Relaxed structures from a DFT study of Co on Zr's site in free-standing monolayer 1T-ZrS2

They can include metastable forms and reference structures, such as a clean host or a free molecule. Learned potentials proposed many of the starting structures, and made any amorphous part.

A slab (CoS72Zr35, charge +2, net moment 1 μB), relaxed in HSE06:
108
Lattice="22.0655 0 0 -11.0328 19.1093 0 0 0 19" pbc="T T F"
S 1.843 1.159 7.611
S 5.569 1.1 7.718
S -0.107 4.278 7.821
S 3.738 4.319 7.779
S -5.546 13.744 7.838
S -1.813 13.802 7.827
S -7.438 16.863 7.81
S -3.648 17.002 7.796
S 9.209 1.071 7.892
S 7.373 4.268 7.888
S -1.877 7.424 7.868
S 16.526 7.406 7.928
S 1.849 7.46 7.855
S 5.541 7.472 7.924
S -3.696 10.585 7.852
S 0.018 10.624 7.854
S 14.678 10.58 7.925
S 3.716 10.656 7.942
S 1.894 13.826 7.934
S 0.052 17.002 7.9
S 12.915 1.062 7.991
S 14.728 4.223 8.013
S 18.332 4.221 7.971
S 11.053 4.254 7.957
S 12.865 7.434 7.986
S 9.206 7.461 7.975
S 7.38 10.674 8.035
S 12.818 13.745 7.977
S 20.146 1.016 8.147
S 11.017 10.661 8.052
S 5.571 13.873 8.09
S 3.771 16.99 8.061
S 16.659 0.997 8.185
S 9.198 13.989 8.292
S 7.511 16.998 8.381
S 11.146 17.402 8.731
Zr 3.702 0.067 8.927
Co 0.055 0.55 9.042
Zr 1.858 3.216 9.055
Zr -3.653 12.735 9.233
Zr -5.456 15.933 9.164
Zr 7.362 0.002 9.285
Zr 5.512 3.213 9.267
Zr 9.185 3.186 9.338
Zr 0.004 6.389 9.261
Zr 3.669 6.39 9.303
Zr 16.566 9.514 9.336
Zr -1.83 9.56 9.272
Zr 1.843 9.568 9.307
Zr 0.017 12.743 9.287
Zr -1.816 15.921 9.259
Zr 11.041 0.01 9.358
Zr -1.873 3.242 9.395
Zr 12.862 3.188 9.423
Zr 7.352 6.377 9.359
Zr 11.025 6.36 9.409
Zr 14.7 6.359 9.414
Zr 18.379 6.374 9.363
Zr 12.855 9.535 9.441
Zr 5.515 9.563 9.402
Zr 14.768 12.62 9.352
Zr 3.687 12.745 9.42
Zr -9.01 15.675 9.415
Zr 1.839 15.938 9.391
Zr 14.728 0.02 9.481
Zr 16.54 3.173 9.498
Zr 9.189 9.542 9.455
Zr 7.359 12.744 9.512
Zr 10.989 12.719 9.568
Zr 5.492 15.936 9.605
Zr 7.386 19.078 9.903
Zr 9.084 15.961 10.075
S -9.681 18.078 10.311
S 3.606 2.018 10.537
S 0.063 2.127 10.617
S 1.831 5.252 10.648
S -5.646 18.081 10.556
S 7.296 2.103 10.716
S 5.478 5.269 10.739
S -0.008 8.497 10.717
S -1.847 11.687 10.702
S -3.694 14.873 10.659
S -0.047 14.854 10.747
S -1.895 18.029 10.723
S 10.989 2.114 10.805
S 9.164 5.286 10.801
S -1.806 5.374 10.783
S -3.653 8.523 10.764
S 3.643 8.479 10.77
S 7.33 8.463 10.839
S 14.746 8.502 10.823
S -5.459 11.681 10.755
S 1.795 11.669 10.773
S -7.221 14.846 10.79
S 1.775 18.04 10.839
S 14.675 2.146 10.905
S 12.861 5.312 10.85
S 16.563 5.362 10.853
S 11.035 8.473 10.869
S 5.475 11.653 10.881
S 12.952 11.658 10.866
S 3.598 14.839 10.903
S 18.423 2.284 10.99
S 9.187 11.636 10.954
S 11.217 14.836 10.993
S 5.376 18.034 11.065
S 7.213 14.761 11.158
S 8.976 18.006 11.389

A slab (CoS72Zr35, charge +1, net moment 2 μB), relaxed in HSE06:
108
Lattice="22.0655 0 0 -11.0328 19.1093 0 0 0 19" pbc="T T F"
S 1.838 1.151 7.612
S 5.574 1.096 7.728
S -0.109 4.288 7.813
S 3.741 4.319 7.779
S -7.43 16.855 7.832
S -3.648 16.997 7.833
S 9.204 1.072 7.915
S 7.374 4.267 7.902
S -1.887 7.44 7.893
S 1.846 7.468 7.861
S 5.546 7.473 7.93
S -3.701 10.594 7.901
S 0.008 10.632 7.886
S -5.545 13.743 7.887
S -1.82 13.804 7.873
S 0.042 16.999 7.93
S 12.905 1.068 8.001
S 14.722 4.235 8.031
S 18.324 4.241 7.977
S 11.049 4.26 7.98
S 12.866 7.44 8.024
S 16.519 7.419 7.966
S 9.21 7.461 7.997
S 14.677 10.582 7.973
S 3.713 10.658 7.953
S 7.388 10.673 8.045
S 12.821 13.734 8.005
S 1.883 13.827 7.959
S 20.15 1.018 8.141
S 11.025 10.659 8.086
S 5.571 13.872 8.095
S 3.763 16.986 8.066
S 16.66 1.003 8.181
S 9.211 13.987 8.307
S 7.519 16.993 8.385
S 11.155 17.392 8.738
Zr 3.7 0.069 8.927
Zr 1.849 3.215 9.04
Co 0.046 0.544 9.059
Zr -5.453 15.934 9.208
Zr 7.364 0.001 9.314
Zr 5.509 3.215 9.273
Zr 0 6.391 9.265
Zr 3.663 6.391 9.299
Zr -1.827 9.562 9.314
Zr 1.841 9.571 9.324
Zr -3.649 12.735 9.288
Zr 0.019 12.744 9.327
Zr -1.813 15.921 9.306
Zr 11.046 0.009 9.378
Zr 9.188 3.184 9.359
Zr 12.867 3.187 9.439
Zr 20.187 3.245 9.38
Zr 7.35 6.379 9.371
Zr 11.028 6.358 9.437
Zr 18.381 6.374 9.391
Zr -5.494 9.512 9.387
Zr 5.511 9.565 9.406
Zr 14.774 12.618 9.398
Zr 3.686 12.748 9.43
Zr -9.013 15.67 9.43
Zr 1.842 15.941 9.415
Zr 14.736 0.022 9.471
Zr 16.542 3.17 9.498
Zr 14.705 6.358 9.451
Zr 9.188 9.541 9.476
Zr 12.858 9.532 9.487
Zr 7.356 12.746 9.514
Zr 10.989 12.715 9.599
Zr 5.495 15.942 9.602
Zr 7.401 19.075 9.899
Zr 9.085 15.96 10.083
S -9.679 18.083 10.314
S 3.593 2.018 10.535
S 0.061 2.137 10.612
S 1.831 5.246 10.643
S -5.656 18.092 10.576
S 7.287 2.109 10.732
S 5.47 5.267 10.744
S 0.003 8.49 10.736
S -1.84 11.687 10.745
S -3.694 14.881 10.706
S 10.99 2.116 10.824
S 9.157 5.286 10.82
S -1.797 5.365 10.788
S -3.649 8.517 10.802
S 3.648 8.473 10.775
S -5.461 11.683 10.805
S 1.808 11.667 10.794
S -7.232 14.856 10.825
S -0.037 14.858 10.782
S -1.894 18.039 10.753
S 1.785 18.048 10.849
S 14.681 2.141 10.909
S 12.858 5.306 10.876
S 16.566 5.351 10.874
S 7.323 8.462 10.851
S 11.026 8.472 10.9
S 14.744 8.497 10.866
S 5.48 11.652 10.885
S 12.948 11.661 10.906
S 3.612 14.841 10.913
S 18.43 2.281 10.983
S 9.178 11.638 10.973
S 11.216 14.838 11.018
S 5.384 18.042 11.057
S 7.215 14.763 11.162
S 8.989 18.013 11.388

A slab (CoS72Zr35, charge +1, net moment 2 μB), relaxed in HSE06:
108
Lattice="22.0655 0 0 -11.0328 19.1093 0 0 0 19" pbc="T T F"
S 1.875 1.096 7.908
S 5.646 1.122 7.95
S 3.775 4.329 7.971
S 18.228 4.319 8.011
S 12.848 13.631 8.031
S 9.219 1.066 8.12
S -0.018 4.199 8.074
S 7.459 4.313 8.064
S 1.834 7.429 8.133
S 5.525 7.451 8.139
S -7.417 16.987 8.067
S -3.683 16.981 8.116
S 20.319 1.007 8.16
S 12.877 1.074 8.157
S 16.557 1.063 8.179
S 11.074 4.278 8.161
S 14.705 4.269 8.195
S -1.866 7.423 8.163
S 12.886 7.445 8.227
S 16.532 7.433 8.204
S 9.235 7.457 8.171
S -3.697 10.605 8.181
S -0.005 10.616 8.164
S 3.668 10.622 8.168
S 7.364 10.614 8.175
S 11.044 10.604 8.211
S 14.699 10.605 8.211
S -5.543 13.779 8.161
S -1.841 13.794 8.157
S 1.831 13.795 8.183
S 5.504 13.816 8.181
S 9.195 13.802 8.198
S 0.003 16.974 8.154
S 3.687 16.965 8.171
S 7.362 16.987 8.185
S 11.017 17.075 8.176
Zr 3.748 0.147 9.194
Zr 1.999 3.171 9.231
Zr 19.986 3.258 9.206
Zr 12.814 15.678 9.233
Zr 5.605 3.236 9.415
Co 10.928 19.031 9.411
Zr 7.39 -0.001 9.546
Zr 0.01 6.323 9.548
Zr -5.549 15.959 9.538
Zr 16.462 3.147 9.63
Zr 9.222 3.19 9.552
Zr 12.851 3.179 9.606
Zr -3.698 6.426 9.644
Zr 3.691 6.401 9.569
Zr 7.371 6.391 9.564
Zr 11.042 6.376 9.642
Zr 1.832 9.544 9.585
Zr 9.176 9.539 9.623
Zr -1.821 9.554 9.579
Zr 5.518 9.578 9.582
Zr 16.543 9.552 9.626
Zr 0.003 12.742 9.62
Zr 3.673 12.742 9.62
Zr -3.67 12.757 9.575
Zr 7.341 12.775 9.583
Zr -1.85 15.927 9.571
Zr 1.838 15.922 9.613
Zr 5.53 15.935 9.642
Zr 0.023 19.102 9.562
Zr 3.706 19.083 9.564
Zr 7.437 19.09 9.637
Zr 14.7 6.367 9.674
Zr 12.863 9.549 9.682
Zr -7.316 12.695 9.654
Zr 10.953 12.682 9.652
Zr 9.205 15.999 9.652
S 3.76 2.162 10.766
S 7.343 2.145 10.933
S 18.482 2.208 10.929
S -1.837 5.155 10.895
S 1.852 5.168 10.881
S 5.53 5.281 10.945
S -7.475 14.946 10.903
S 11.146 14.902 10.948
S -5.628 18.136 10.857
S 0.537 1.424 11.038
S 11.022 2.116 11.015
S 14.703 2.102 11.048
S 9.18 5.296 11.016
S -0.003 8.435 11
S 3.672 8.468 11.013
S 7.342 8.486 11.032
S -1.856 11.671 11.023
S 1.827 11.656 11.037
S 5.513 11.67 11.033
S -3.728 14.896 10.989
S -0.028 14.871 11.029
S 3.667 14.862 11.049
S -1.862 18.06 10.994
S 1.832 18.056 11.016
S 5.513 18.066 11.039
S -9.45 18.814 10.971
S 12.863 5.291 11.074
S 16.565 5.293 11.053
S -3.662 8.489 11.059
S 11.016 8.49 11.083
S 14.725 8.499 11.092
S -5.508 11.694 11.061
S 9.168 11.681 11.068
S 12.87 11.698 11.066
S 7.358 14.855 11.053
S 9.159 18.037 11.059

A slab (CoS72Zr35, net moment 1 μB), relaxed in HSE06:
108
Lattice="22.0655 0 0 -11.0328 19.1093 0 0 0 19" pbc="T T F"
S 1.859 1.074 7.865
S 5.572 1.067 7.935
S 3.71 4.292 7.936
S 9.216 1.053 8.034
S 11.059 4.25 8.041
S -0.059 4.253 7.993
S 7.393 4.269 7.989
S 1.828 7.443 8.042
S 5.52 7.456 8.036
S 9.209 7.454 8.041
S -7.379 16.931 7.994
S -3.673 16.971 8.042
S 12.896 1.048 8.083
S 14.733 4.233 8.072
S 18.398 4.212 8.076
S -1.844 7.43 8.064
S 12.886 7.441 8.055
S 16.563 7.429 8.067
S -3.675 10.618 8.075
S -0.005 10.62 8.08
S 3.674 10.634 8.084
S 7.356 10.645 8.085
S 11.032 10.644 8.075
S 14.714 10.631 8.068
S -5.521 13.797 8.065
S -1.838 13.795 8.08
S 1.843 13.804 8.11
S 5.516 13.832 8.143
S 12.846 13.829 8.079
S 0.014 16.974 8.083
S 3.704 16.97 8.142
S 20.305 0.929 8.211
S 16.615 1.01 8.163
S 9.182 13.884 8.166
S 7.367 16.992 8.236
S 10.958 17.123 8.217
Zr 3.617 0.042 9.259
Zr 1.844 3.112 9.26
Zr 5.513 3.184 9.366
Zr 9.197 3.183 9.446
Zr 7.354 6.374 9.447
Co 0.003 0.004 9.494
Zr 7.332 -0.002 9.454
Zr 11.033 0 9.498
Zr 14.733 0.003 9.542
Zr -1.787 3.094 9.498
Zr 12.884 3.183 9.497
Zr 16.579 3.162 9.516
Zr -3.657 6.335 9.5
Zr 0.006 6.332 9.482
Zr 3.664 6.351 9.454
Zr 11.039 6.374 9.474
Zr 14.726 6.366 9.488
Zr -1.843 9.539 9.511
Zr 1.833 9.542 9.501
Zr -5.516 9.555 9.501
Zr 5.516 9.555 9.499
Zr 9.199 9.567 9.498
Zr 12.875 9.571 9.49
Zr -3.693 12.744 9.512
Zr -0.006 12.736 9.525
Zr -7.375 12.774 9.501
Zr 7.369 12.759 9.544
Zr 11.026 12.778 9.52
Zr -5.546 15.949 9.482
Zr -1.852 15.926 9.501
Zr -9.246 16.014 9.503
Zr 3.678 12.736 9.55
Zr 1.835 15.927 9.551
Zr 5.518 15.926 9.632
Zr 9.186 16 9.742
Zr 7.415 19.068 9.738
S 0.075 1.988 10.785
S 3.667 2.117 10.762
S 1.851 5.225 10.835
S -5.582 18.101 10.834
S -9.275 18.183 10.784
S 7.329 2.139 10.854
S 11.018 2.135 10.913
S -1.814 5.281 10.922
S 5.517 5.277 10.855
S 9.189 5.305 10.888
S 12.87 5.314 10.919
S 16.553 5.311 10.935
S -3.682 8.479 10.933
S 0.001 8.466 10.926
S 3.677 8.464 10.914
S 7.358 8.475 10.914
S 11.037 8.489 10.92
S 14.708 8.491 10.926
S -5.531 11.682 10.934
S -1.853 11.67 10.945
S 12.877 11.68 10.937
S -7.365 14.899 10.924
S -3.7 14.878 10.926
S -1.865 18.062 10.913
S 14.705 2.138 10.955
S 18.411 2.178 11.004
S 1.824 11.656 10.957
S 5.512 11.654 10.963
S 9.203 11.666 10.957
S 3.639 14.841 11.009
S -0.027 14.861 10.957
S 11.091 14.856 11.008
S 1.816 18.057 10.962
S 7.321 14.817 11.063
S 5.459 18.043 11.061
S 9.169 18.036 11.135

A slab (CoS72Zr35, net moment 3 μB), relaxed in HSE06:
108
Lattice="22.0655 0 0 -11.0328 19.1093 0 0 0 19" pbc="T T F"
S 5.557 1.084 7.847
S 1.814 1.182 7.79
S 3.696 4.298 7.936
S -7.38 16.843 7.925
S 9.187 1.059 8.008
S 20.062 1.119 8.046
S 11.03 4.249 8.041
S -0.064 4.292 7.96
S 7.354 4.252 7.99
S 18.337 4.277 8.045
S -1.862 7.446 8.014
S 9.198 7.445 8.048
S 16.525 7.432 8.044
S 1.828 7.466 7.985
S 5.535 7.468 8.008
S -3.685 10.599 8.017
S 0.005 10.632 8.008
S 14.692 10.584 8.049
S 3.697 10.652 8.034
S -5.525 13.743 8.002
S -1.821 13.802 7.997
S 1.869 13.822 8.045
S -3.649 16.986 7.961
S 0.027 16.992 8.026
S 16.575 1.037 8.139
S 12.875 1.064 8.059
S 14.699 4.246 8.066
S 12.861 7.434 8.072
S 11.029 10.633 8.116
S 7.381 10.661 8.08
S 12.839 13.715 8.054
S 5.558 13.852 8.114
S 3.732 16.988 8.098
S 9.231 13.955 8.276
S 7.512 16.956 8.295
S 11.247 17.337 8.68
Zr 3.665 0.051 9.046
Co -0.064 0.57 9.207
Zr 1.79 3.175 9.312
Zr 5.478 3.209 9.378
Zr 9.172 3.178 9.44
Zr -0.011 6.377 9.431
Zr 3.649 6.37 9.395
Zr 7.34 6.373 9.441
Zr -1.829 9.554 9.445
Zr 1.845 9.563 9.44
Zr -3.648 12.733 9.418
Zr 0.023 12.74 9.446
Zr -5.467 15.931 9.35
Zr -1.817 15.92 9.43
Zr -3.686 19.107 9.427
Zr 11.042 0.009 9.464
Zr 14.742 0.025 9.52
Zr 12.866 3.182 9.491
Zr 16.554 3.181 9.5
Zr 20.232 3.163 9.462
Zr 18.4 6.342 9.48
Zr 11.024 6.35 9.488
Zr 14.709 6.357 9.499
Zr 9.186 9.539 9.509
Zr 12.859 9.527 9.534
Zr 16.579 9.499 9.478
Zr 5.507 9.56 9.47
Zr 14.777 12.615 9.484
Zr 3.696 12.755 9.497
Zr 7.366 12.753 9.525
Zr -9.033 15.66 9.501
Zr 1.849 15.942 9.492
Zr 10.995 12.711 9.612
Zr 5.519 15.963 9.586
Zr 18.463 0.002 9.707
Zr 9.142 15.981 9.994
S -9.65 18.021 10.342
S 3.628 1.988 10.693
S -5.658 18.086 10.705
S 7.295 2.112 10.834
S 1.851 5.308 10.813
S 5.483 5.275 10.842
S -3.681 14.873 10.838
S 10.995 2.122 10.898
S 14.688 2.145 10.944
S 0.033 2.256 10.854
S 9.16 5.291 10.889
S 12.853 5.305 10.927
S 16.545 5.327 10.93
S -1.831 5.363 10.893
S -3.663 8.516 10.907
S 0.009 8.507 10.872
S 3.672 8.49 10.87
S 7.333 8.469 10.909
S 11.018 8.471 10.945
S 14.727 8.485 10.933
S -5.474 11.675 10.908
S -1.831 11.689 10.872
S 1.835 11.681 10.894
S 5.511 11.672 10.931
S -7.246 14.842 10.926
S -0.013 14.866 10.888
S -1.888 18.047 10.862
S 1.799 18.053 10.92
S 18.395 2.217 10.986
S 9.174 11.642 10.992
S 12.926 11.648 10.959
S 3.658 14.862 10.954
S 5.448 18.06 11.016
S 7.272 14.807 11.128
S 11.174 14.799 11.064
S 9.073 18.096 11.21

A slab (CoS72Zr35, charge -1, net moment 2 μB), relaxed in HSE06:
108
Lattice="22.0655 0 0 -11.0328 19.1093 0 0 0 19" pbc="T T F"
S 1.872 1.08 7.876
S 5.572 1.067 7.951
S 9.214 1.05 8.04
S 11.058 4.248 8.038
S -0.051 4.253 8.008
S 3.709 4.292 7.953
S 7.389 4.266 7.992
S 12.887 7.44 8.049
S 5.515 7.454 8.04
S 9.208 7.452 8.037
S -7.375 16.939 8.005
S 12.892 1.047 8.081
S 14.731 4.233 8.066
S 18.404 4.211 8.076
S -1.839 7.427 8.074
S 1.827 7.44 8.057
S 16.567 7.428 8.067
S -3.673 10.618 8.08
S -0.006 10.618 8.089
S 3.67 10.632 8.09
S 7.352 10.641 8.079
S 11.032 10.64 8.064
S 14.717 10.632 8.065
S -5.519 13.803 8.071
S -1.839 13.795 8.089
S 1.839 13.801 8.116
S 5.507 13.826 8.137
S 12.85 13.833 8.072
S 9.177 13.879 8.148
S -3.675 16.971 8.054
S 0.011 16.972 8.089
S 3.695 16.967 8.139
S 20.311 0.927 8.204
S 16.61 1.008 8.152
S 7.357 16.988 8.221
S 10.959 17.127 8.204
Zr 3.618 0.043 9.281
Zr 1.845 3.105 9.281
Zr 5.515 3.185 9.381
Zr 9.197 3.184 9.446
Zr 7.355 6.374 9.445
Co -0.001 0 9.501
Zr 7.334 -0.001 9.466
Zr 11.033 0 9.501
Zr 14.732 0.001 9.536
Zr -1.781 3.083 9.5
Zr 12.885 3.183 9.493
Zr 16.58 3.161 9.503
Zr -3.654 6.331 9.503
Zr 0.007 6.327 9.503
Zr 3.664 6.351 9.468
Zr 11.04 6.374 9.467
Zr 14.727 6.367 9.483
Zr -1.843 9.537 9.52
Zr 1.834 9.541 9.511
Zr -5.516 9.555 9.501
Zr 5.516 9.555 9.501
Zr 9.199 9.569 9.491
Zr 12.876 9.573 9.482
Zr -3.695 12.743 9.519
Zr -0.007 12.735 9.534
Zr -7.378 12.778 9.499
Zr 7.369 12.759 9.533
Zr 11.026 12.782 9.498
Zr -5.547 15.949 9.499
Zr -1.852 15.926 9.509
Zr -9.251 16.026 9.502
Zr 3.678 12.735 9.557
Zr 1.835 15.926 9.556
Zr 5.518 15.924 9.62
Zr 9.187 16.004 9.719
Zr 7.414 19.066 9.72
S 0.073 1.982 10.797
S 3.675 2.122 10.779
S -5.577 18.102 10.849
S -9.279 18.182 10.796
S 7.338 2.143 10.863
S 11.022 2.138 10.913
S 14.708 2.138 10.948
S 1.855 5.229 10.853
S -1.817 5.277 10.93
S 5.526 5.283 10.864
S 9.193 5.308 10.885
S 12.872 5.315 10.913
S 16.552 5.307 10.931
S -3.684 8.477 10.936
S 0.001 8.47 10.938
S 3.681 8.468 10.922
S 7.363 8.477 10.912
S 11.039 8.491 10.912
S 14.706 8.491 10.922
S -5.534 11.682 10.934
S 9.206 11.67 10.944
S 12.872 11.682 10.927
S -7.371 14.898 10.926
S -3.698 14.876 10.936
S -1.859 18.063 10.921
S 18.409 2.171 10.996
S -1.854 11.67 10.952
S 1.825 11.657 10.965
S 5.518 11.656 10.961
S 3.644 14.843 11.01
S 7.324 14.818 11.048
S -0.025 14.861 10.964
S 11.083 14.856 10.993
S 1.819 18.059 10.962
S 5.461 18.042 11.05
S 9.161 18.029 11.124

A slab (CoS72Zr35, charge -1, net moment 2 μB), relaxed in HSE06:
108
Lattice="22.0655 0 0 -11.0328 19.1093 0 0 0 19" pbc="T T F"
S 1.86 1.211 7.711
S 5.549 1.073 7.832
S 3.691 4.295 7.908
S -7.39 16.853 7.91
S 9.187 1.05 7.984
S 12.884 1.054 8.041
S 7.359 4.248 7.95
S 11.04 4.241 8.008
S 14.717 4.233 8.046
S -0.065 4.316 7.952
S 18.362 4.254 8.047
S -1.855 7.443 8.019
S 9.203 7.442 8.007
S 12.871 7.432 8.039
S 16.538 7.43 8.03
S 1.813 7.465 7.977
S 5.532 7.468 7.973
S -3.684 10.602 8.011
S -0.002 10.631 8.005
S 14.696 10.598 8.034
S 3.686 10.652 8.014
S 7.377 10.659 8.047
S 12.83 13.737 8.04
S -5.531 13.752 7.997
S -1.828 13.801 7.992
S 1.86 13.819 8.036
S -3.661 16.98 7.954
S 0.023 16.985 8.013
S 16.595 1.022 8.137
S 20.117 1.065 8.081
S 11.033 10.635 8.082
S 5.549 13.854 8.098
S 3.734 16.981 8.092
S 9.226 13.951 8.249
S 7.511 16.95 8.293
S 11.22 17.394 8.697
Zr 3.606 0.068 9.031
Co 0.062 0.823 9.231
Zr 1.746 3.12 9.312
Zr 5.456 3.202 9.33
Zr 7.325 -0.001 9.408
Zr 11.04 0.008 9.443
Zr 9.168 3.173 9.405
Zr 3.634 6.343 9.365
Zr 11.028 6.345 9.447
Zr 7.333 6.366 9.397
Zr -1.83 9.541 9.447
Zr 1.841 9.548 9.432
Zr 5.501 9.55 9.438
Zr -3.659 12.735 9.415
Zr 0.017 12.736 9.443
Zr -5.494 15.945 9.359
Zr -1.829 15.924 9.424
Zr 14.755 0.019 9.516
Zr -1.758 3.089 9.468
Zr 12.88 3.176 9.465
Zr 16.593 3.169 9.491
Zr -3.639 6.311 9.475
Zr -0.008 6.346 9.461
Zr 14.723 6.349 9.467
Zr 9.185 9.538 9.468
Zr 12.862 9.53 9.499
Zr 16.581 9.495 9.464
Zr 14.762 12.64 9.474
Zr 3.694 12.749 9.484
Zr 7.367 12.756 9.498
Zr 12.985 15.717 9.479
Zr 1.848 15.94 9.483
Zr 10.992 12.723 9.578
Zr 5.528 15.961 9.592
Zr 18.497 0.002 9.71
Zr 9.153 15.998 9.991
S -9.68 18.07 10.349
S 3.641 1.991 10.685
S -5.659 18.094 10.698
S 7.297 2.121 10.803
S 1.87 5.322 10.815
S 5.492 5.271 10.805
S 9.163 5.292 10.849
S 3.68 8.488 10.846
S -3.689 14.876 10.833
S -1.889 18.053 10.845
S 10.996 2.125 10.869
S 14.691 2.144 10.928
S 12.854 5.305 10.894
S 16.544 5.321 10.916
S -1.829 5.364 10.909
S -3.671 8.514 10.9
S 0.011 8.521 10.876
S 7.337 8.463 10.871
S 11.018 8.467 10.906
S 14.721 8.479 10.907
S 12.916 11.644 10.936
S -5.489 11.679 10.896
S -1.839 11.693 10.869
S 1.834 11.68 10.884
S 5.511 11.662 10.906
S -7.276 14.864 10.911
S -0.018 14.868 10.88
S 3.65 14.853 10.946
S 1.795 18.052 10.907
S 18.406 2.205 10.995
S 0.073 2.348 10.96
S 9.174 11.634 10.959
S 5.439 18.05 11.017
S 7.268 14.784 11.11
S 11.168 14.787 11.059
S 8.992 18.023 11.289

A slab (CoS72Zr35, charge -2, net moment 3 μB), relaxed in HSE06:
108
Lattice="22.0655 0 0 -11.0328 19.1093 0 0 0 19" pbc="T T F"
S 7.355 4.247 8.031
S 11.032 4.242 8.029
S 14.709 4.247 8.028
S 9.189 7.434 8.029
S 12.875 7.434 8.029
S 11.033 10.615 8.028
S 5.519 1.048 8.057
S 9.194 1.047 8.058
S 12.869 1.047 8.056
S 16.545 1.048 8.051
S 1.84 1.063 8.064
S 20.226 1.064 8.061
S 0 4.261 8.073
S 3.666 4.256 8.057
S 18.399 4.257 8.053
S -1.823 7.439 8.092
S 1.823 7.439 8.093
S 5.503 7.44 8.058
S 16.562 7.441 8.057
S -3.664 10.625 8.09
S 0 10.62 8.107
S 3.663 10.624 8.09
S 7.341 10.623 8.056
S 14.724 10.623 8.057
S -5.502 13.811 8.092
S -1.836 13.8 8.107
S 1.835 13.799 8.106
S 5.502 13.811 8.089
S 9.18 13.805 8.051
S 12.886 13.806 8.053
S -7.343 16.979 8.073
S -3.679 16.97 8.093
S -0.001 16.971 8.089
S 3.678 16.969 8.089
S 7.343 16.979 8.068
S 11.033 16.985 8.061
Zr 16.582 3.167 9.446
Zr 11.033 12.778 9.446
Co 0 0.001 9.5
Zr 3.564 0 9.503
Zr 7.313 0 9.502
Zr 11.033 0 9.5
Zr 14.752 0.001 9.497
Zr 18.501 0 9.497
Zr -1.782 3.086 9.5
Zr 1.782 3.086 9.502
Zr 5.485 3.167 9.451
Zr 9.184 3.176 9.464
Zr 12.882 3.177 9.462
Zr -3.657 6.334 9.5
Zr 3.656 6.334 9.503
Zr 7.342 6.366 9.464
Zr 11.033 6.37 9.454
Zr 14.723 6.365 9.462
Zr -1.841 9.542 9.538
Zr 1.84 9.542 9.539
Zr -5.516 9.555 9.5
Zr 5.516 9.555 9.5
Zr 9.192 9.568 9.462
Zr 12.873 9.568 9.462
Zr -3.69 12.745 9.538
Zr 0 12.74 9.546
Zr 3.69 12.744 9.536
Zr -7.376 12.776 9.5
Zr 7.376 12.775 9.498
Zr -1.85 15.933 9.538
Zr 1.848 15.934 9.536
Zr 5.547 15.943 9.549
Zr -9.252 16.023 9.499
Zr 9.25 16.023 9.497
Zr -0.001 6.332 9.554
Zr -5.55 15.943 9.554
S -0.001 2.125 10.939
S 3.689 2.13 10.932
S 7.354 2.141 10.911
S 11.033 2.139 10.911
S 14.712 2.14 10.907
S 18.375 2.13 10.926
S -1.854 5.304 10.947
S 1.852 5.305 10.949
S 5.531 5.299 10.911
S 9.198 5.311 10.894
S 12.868 5.31 10.893
S 16.534 5.298 10.908
S -3.692 8.487 10.943
S 3.692 8.487 10.944
S 7.369 8.486 10.911
S 11.032 8.49 10.893
S 14.696 8.485 10.91
S -5.53 11.669 10.943
S 5.529 11.67 10.942
S 9.209 11.671 10.907
S 12.856 11.671 10.908
S 11.032 14.848 10.926
S -7.367 14.853 10.946
S 7.366 14.854 10.943
S -9.193 18.046 10.939
S 9.192 18.047 10.936
S -5.513 18.062 10.948
S -1.837 18.063 10.944
S 1.838 18.063 10.942
S 5.513 18.062 10.943
S 0 8.495 10.972
S -1.843 11.676 10.971
S 1.844 11.676 10.971
S -3.677 14.862 10.971
S 0.001 14.868 10.971
S 3.677 14.863 10.969
